Calculated properties

Crystal, Symmetry, Case, Functional, Remark, Fraction of bulk conductivity at the same constant scattering time
ruthenium aluminide (RuAl), "Pm-3m, #221", "freestanding 0.78-nm-thick (111)-oriented thin film, 9 atomic layers, both faces Al-terminated, with 6.5 H atoms/nm² adsorbed in an ordered layer on the top face, 300 K, current along [10-1]", DFT (r2SCAN), not checked against measurements, 0.309